| Crystal | System | Functional | Change in total cell magnetization due to one vacancy [Bohr magnetons] |
|---|---|---|---|
| orthorhombic perovskite gadolinium orthogallate | neutral oxygen vacancy (V(O)) | r2SCAN | 0.00 |